DFT results

ωB97X-D3(BJ) predicts that the gas-phase reaction Rh(acac)(cod) + SiH₂Cl₂ → Rh(SiH₂Cl)(acac)(cod)Cl (acac: acetylacetonate, cod: 1,5-cyclooctadiene) (remark: a species has a lower, rearranged form) has a silicon–chlorine distance across the broken bond in the product of 2.62 Å, a MBO of the broken Si–Cl bond in the product of 0.27, an interatomic distance R(Rh-Si) of the newly created bond in the product of 2.35 Å, a Mayer's bond order for the new rhodium-silicon bond in the reaction product of 0.81, an interatomic distance R(Rh-Cl) of the newly created bond in the product of 2.34 Å and a Mayer's bond order for the new rhodium-chlorine bond in the reaction product of 0.80. r2SCAN predicts that the point defect Ir_Al in ordered In₀.₅Al₀.₅P (P4̄m2) has a nearest-neighbour Ir–P distance, charge state +1 of 2.30 Å and an off-center displacement of Ir (charge state +1) of 0.09 Å. ωB97X-D3(BJ) gives the gas-phase reaction Hf(CH3CH(CH3)O)4 + SiH3NHSiH3 → Hf(CH3CH(CH3)O)3(N(SiH3)2) + CH3CH(CH3)OH (second reactant: a molecular model of an imide bridge; surface modeled: silicon nitride) a d(Hf-O) for the reacting bond of reactant 1 of 1.94 Å, a Mayer bond index for the Hf-O bond that reacts in the first reactant of 1.00, a Hirshfeld atomic charge on hafnium in reactant 1 of 0.82 e, a second reactant's reacting H–N bond length of 1.01 Å and a H-N Mayer BO (reacting bond, reactant 2) of 0.91. PBEsol on rescaled r2SCAN geometries gives a free-standing 2.98 nm thick (001) film of TiSi₂ (Fddd) (14-atomic-layer slab with an ordered overlayer of 5.1 N atoms per nm² adsorbed on its upper surface, axes chosen so that a < b < c) (remark: functionals differ widely on its moments) a maximum atomic magnetic moment of 0.00 μ_B. HSE06+D3(BJ) gives the O-decorated V_S near the interface between amorphous HfO₂ and monolayer WS₂ (1.5 Å inside the WS₂ monolayer, measured from interface 1) (remark: one site in one model; shallow levels aren't counted) an energetically favoured defect charge q throughout the energy gap of single-layer WS₂ of 0.00 e. harmonic transition-state theory on rev-vdW-DF2 gives the reaction Ir(hfac)(CO)* → Ir(hfac)* + CO* on Ir(100) (hfac: hexafluoroacetylacetonate) (remark: this method missed its lab check on barriers; the barrier may be far too high, as the path may not begin at the reactant's lowest pose) a log₁₀(k_−1/s⁻¹), reverse step, per site with θ = 1 for each reacting adsorbate, T = 300 °C of 9.3. rev-vdW-DF2 predicts that an ordered monolayer of the carboxylic acid C3H6O2 (R-COOH → RCOO* + H*, R = ethyl, H* on a surface anion) on clean rutile TiO₂(110) (3.49 molecules/nm², 2 per cell) (remark: this kind of calculation missed its lab check; sensitive to the slab's thickness; protons moved, so the layer isn't quite the equation's product) has a film thickness from the topmost atom of the uncoated substrate to the topmost atom of the monolayer, ignoring hydrogen of 3.2 Å. HSE06 on r2SCAN geometries gives an O atom (bonded to 3 In and 1 Ga; 3.23 Å from the defect) at an O vacancy holding two H (charge 0; as two H on metals; the missing O was bonded to 2 In and 1 Ga; nearest metals Ga at 1.9 Å, In at 2.0 Å, In at 2.1 Å, In at 3.4 Å and In at 3.8 Å) in amorphous In-Ga oxide (In:Ga = 2:1) (remark: such values missed their lab check; a learned potential made the glass; the structure isn't a minimum in HSE06; includes a lasting rearrangement of the glass) a C_Q(¹⁷O) of 1.45 MHz.